- amorphous SiO2 surface with an OH density of 4.1 nm⁻², reaction O-[C2H6ClSi]* + MoCl5 → O-MoCl4* + [C2H6ClSi]Cl at a full inhibitor layer of dichlorodimethylsilane (bound by SiMe2Cl2 + H* → SiC2H6Cl* + HCl; 2.8 per nm²), lateral cell area 1.45 nm², under 10 Pa of gas: transition-state theory on optB88-vdW//r2SCAN+rVV10 (remark: not checked against measurements; an unconfirmed saddle; one patch of a glass that a learned potential made; the slab has a lower form; with estimated vibrations) log10 of the rate constant of the reaction from the adsorbed state in s⁻¹ (400 °C) -7.3